Compound	Symmetry	System	Theory	Result
KTlBr4	P212121	(112) surface	r²SCAN+rVV10	surface energy γ 0.2 J m-2
trigonal Pt₂Cr₃Te₄	No. 156	-	r2SCAN	ρ 7.84 g/cc; energy relative to competing phases 167 meV atom⁻¹; cohesive energy (E_coh) 3.72 eV/atom; density of states at the Fermi level 0.26 per eV per atom